DFT (PBEsol) gives W substituting for Nb (next to 1 In, 12 Mn and 3 Nb) in Nb3Mn8In (P3m1) (1 in 9) a unit-cell edge length a of 4.739 angstrom, a lattice parameter c of 7.846 angstrom, an average distance from the dopant site to its 16 nearest neighbors of 2.800 angstrom and a volumetric strain based on volume per atom of -0.530 %.

DFT (r2SCAN) predicts that Ge₂Hf (#153) has a unit-cell edge length a of 5.102 angstrom and a lattice parameter c of 7.017 angstrom.

DFT (r2SCAN) predicts that an Au-on-Ag substitution (8-fold site) in Ag₂AsCuO₄ (#1) (1 out of 10) has a unit-cell edge length a of 5.085 angstrom, a cell length b of 5.045 angstrom, a lattice parameter c of 5.270 angstrom and a volumetric strain based on volume per atom of 0.585 %.

rVV10 gives Al substituting for Pt in PtBr2I2 (P-1) (1 in 6) a unit-cell edge length a of 6.892 angstrom, a cell length b of 7.122 angstrom, a lattice parameter c of 7.066 angstrom, an average distance from the dopant site to its 6 nearest neighbors of 2.776 angstrom and a volumetric strain based on volume per atom of 0.170 %.

DFT (r2SCAN) gives Cu₃GeLa₂ (#69) a unit-cell edge length a of 8.013 angstrom, a cell length b of 8.659 angstrom and a lattice parameter c of 14.87 angstrom.

rVV10 predicts that Nb₃S₈W (#8) has a unit-cell edge length a of 5.772 angstrom, a cell length b of 3.331 angstrom and a lattice parameter c of 24.51 angstrom.

DFT (r2SCAN) predicts that In₂N₄ScY (#99) has a unit-cell edge length a of 3.335 angstrom and a lattice parameter c of 9.268 angstrom.

DFT (r2SCAN) gives a Ta-on-Mo substitution in MoN₄TiV₂ (#156) (1 out of 4) a unit-cell edge length a of 2.818 angstrom, a lattice parameter c of 10.78 angstrom, an average distance from the dopant site to its 6 nearest neighbors of 2.143 angstrom and a volumetric strain based on volume per atom of 0.787 %.

DFT (r2SCAN) gives O₈P₂ScV (#12) a unit-cell edge length a of 7.890 angstrom, a cell length b of 5.276 angstrom and a lattice parameter c of 6.477 angstrom.

DFT (r2SCAN) gives a Li-on-Sn substitution in hexagonal SnTi₃ (1 out of 6) a unit-cell edge length a of 5.871 angstrom, a lattice parameter c of 4.738 angstrom, an average distance from the dopant site to its 12 nearest neighbors of 2.910 angstrom and a volumetric strain based on volume per atom of -0.841 %.

DFT (PBEsol) gives an Al-on-Zn substitution (next to 3 S and 1 Se) in S₂SeTeZn₄ (#6) (biaxial ε∥ = -2.4% in (001) ∥ {10-10}_hex of the parent lattice, 6.25% Al-doped) a unit-cell edge length a of 6.349 angstrom, a cell length b of 3.866 angstrom, a lattice parameter c of 7.094 angstrom, an average distance from the dopant site to its 4 nearest neighbors of 2.353 angstrom and a volumetric strain based on volume per atom of 1.462 %.

DFT (PBEsol) gives CsCdAs3O6 (R3) a unit-cell edge length a of 9.715 angstrom and a lattice parameter c of 8.001 angstrom.

DFT (r2SCAN) predicts that a Ba-on-K substitution (site 2 of 3) in F₃K₃O₃W (#146) (1 out of 12) has a unit-cell edge length a of 6.265 angstrom, a lattice parameter c of 15.20 angstrom, an average distance from the dopant site to its 6 nearest neighbors of 2.591 angstrom and a volumetric strain based on volume per atom of 0.765 %.

DFT (r2SCAN) gives an Au-on-Cu substitution in Co₂Cu₃Ti₃ (#189) (1 out of 9) a unit-cell edge length a of 6.580 angstrom, a lattice parameter c of 2.857 angstrom, an average distance from the dopant site to its 12 nearest neighbors of 2.767 angstrom and a volumetric strain based on volume per atom of 1.407 %.

DFT (r2SCAN) gives Al₃Ga₃InSb₇ (#1) a unit-cell edge length a of 4.394 angstrom, a cell length b of 6.201 angstrom and a lattice parameter c of 15.85 angstrom.

DFT (PBEsol) predicts that Cu₂PdTi₂Zn₂ (#166) has a unit-cell edge length a of 4.242 angstrom, a lattice parameter c of 18.34 angstrom, a volumetric mass density of 8.018 g/cc, a mean nearest-neighbor separation of 2.502 angstrom and a smallest interatomic separation of 2.470 angstrom.

DFT (PBEsol) gives a Zr-on-Ga substitution in CCr₂Ga MAX phase (1 out of 8) a unit-cell edge length a of 2.834 angstrom, a lattice parameter c of 12.57 angstrom, an average distance from the dopant site to its 12 nearest neighbors of 2.784 angstrom and a volumetric strain based on volume per atom of 1.758 %.

DFT (r2SCAN) gives Cu substituting for Co in Co2FeSi (Fm-3m) (1 in 16) a unit-cell edge length a of 5.607 angstrom, an average distance from the dopant site to its 8 nearest neighbors of 2.442 angstrom and a volumetric strain based on volume per atom of 0.379 %.

DFT (r2SCAN) predicts that a Ni-on-Si substitution (next to 3 Hf and 6 Pt) in Hf₃Pt₄Si₄ (#12) (1 out of 12) has a unit-cell edge length a of 7.914 angstrom, a cell length b of 12.96 angstrom, a lattice parameter c of 3.978 angstrom, an average distance from the dopant site to its 9 nearest neighbors of 2.590 angstrom and a volumetric strain based on volume per atom of 0.195 %.

DFT (r2SCAN) gives a Te-on-P substitution (site 3 of 3) in As₃GaIn₅P₃ (#25) (1 out of 6) a unit-cell edge length a of 4.271 angstrom, a cell length b of 4.241 angstrom, a lattice parameter c of 18.02 angstrom, an average distance from the dopant site to its 4 nearest neighbors of 2.884 angstrom and a volumetric strain based on volume per atom of 4.172 %.

DFT (r2SCAN) gives Ge₂Si₂TaW (#123) a unit-cell edge length a of 3.287 angstrom and a lattice parameter c of 8.164 angstrom.

DFT (r2SCAN) predicts that ZnAl2SnN4 (Pm) has a unit-cell edge length a of 5.280 angstrom, a cell length b of 3.237 angstrom and a lattice parameter c of 5.579 angstrom.

DFT (r2SCAN) predicts that a Sr-on-Na substitution in Cu₃KNa₂P₂ (#166) (1 out of 8) has a unit-cell edge length a of 5.300 angstrom, a lattice parameter c of 19.42 angstrom, an average distance from the dopant site to its 14 nearest neighbors of 3.265 angstrom and a volumetric strain based on volume per atom of 1.175 %.

DFT (r2SCAN) predicts that a Mg-on-Ag substitution in Ag₂MoPd₉ (#123) (1 out of 4) has a unit-cell edge length a of 3.926 angstrom, a lattice parameter c of 11.86 angstrom, an average distance from the dopant site to its 12 nearest neighbors of 2.800 angstrom and a volumetric strain based on volume per atom of -0.282 %.

DFT (r2SCAN) gives a Te-on-Se substitution in Bi₂PtSe (#166) (1 out of 7) a unit-cell edge length a of 4.075 angstrom, an average distance from the dopant site to its 6 nearest neighbors of 3.172 angstrom and a volumetric strain based on volume per atom of 1.357 %.

DFT (r2SCAN) gives AgCa₂Pd₂ (#12) a unit-cell edge length a of 9.548 angstrom, a cell length b of 5.767 angstrom and a lattice parameter c of 4.487 angstrom.

DFT (PBEsol) predicts that KO₃Ta (#148) has a unit-cell edge length a of 5.431 angstrom and a lattice parameter c of 17.70 angstrom.

DFT (r2SCAN) gives BaFeP₂Rh (#119) a unit-cell edge length a of 3.874 angstrom, a lattice parameter c of 12.60 angstrom, a volumetric mass density of 6.290 g/cc, a mean nearest-neighbor separation of 2.489 angstrom and an average bond length from Ba to its 22 closest atoms of 3.669 angstrom.

DFT (r2SCAN) predicts that PdNiSn4 (P4/mmm) has a unit-cell edge length a of 4.480 angstrom, a lattice parameter c of 6.429 angstrom, a volumetric mass density of 8.236 g/cc, a mean nearest-neighbor separation of 2.734 angstrom and an average bond length from Ni to its 8 closest atoms of 2.722 angstrom.

DFT (r2SCAN) gives Al₂CuLiSe₄ (#121) a unit-cell edge length a of 5.516 angstrom and a lattice parameter c of 11.62 angstrom.

DFT (r2SCAN) predicts that a Cl-on-Se substitution (site 2 of 10) in a sheet of Hf₃Se₁₀TiZr (1 out of 20) has a unit-cell edge length a of 3.734 angstrom, a cell length b of 16.28 angstrom, a geometric thickness (center to center of the outermost atoms) of 3.283 angstrom, an average distance from the dopant site to its 3 nearest neighbors of 2.669 angstrom and a change in the in-plane area per atom of -0.521 %.

DFT (PBEsol) predicts that Ga substituting for Hg in TlHgAsS3 (Cmce) (1 in 4) (remark: doubtful) has a unit-cell edge length a of 8.077 angstrom, an average distance from the dopant site to its 4 nearest neighbors of 2.302 angstrom and a volumetric strain based on volume per atom of -1.918 %.